First-principles data

crystal, system, method, shortest distance from the molecule's C to the surface's W [Å], height of the precursor's Hf above the undisturbed layer's top heavy atom [Å], net Bader charge of the adsorbed molecule [e]
W(110) (clean surface), "dichlorobis(cyclopentadienyl)hafnium adsorbed on a full inhibitor layer of aniline (bound by aniline → C6H6N* + ½ H2; 2.7 per nm²), less one molecule per cell,, lateral cell area: 1.48 nm²", r2SCAN+rVV10, 2.18, 1.9, -1.29